Q: What does r2SCAN+U shifted to the HSE06 gap give for BiCoPaO5 (space group C2/c)?
A: The calculated excess of the optical onset over the energy gap is 0.30 eV, the direct absorption onset at α = 10 μm⁻¹ is 4.02 eV, the optical absorption coefficient for vertical transitions at a wavelength of 589 nm is 0.00 per μm and the maximum theoretical PV efficiency for a 0.5-micrometer-thick absorber (direct absorption only) is 5.1 %.